BLYP predicts that Y2Ir2Co [Immm] (at 15 GPa) has a density of states within about 0.2 eV of the Fermi level of 0.958 states/eV per atom, a spin polarisation near the Fermi level of -43.31 % and a largest spin moment on one atom of 0.809 μB.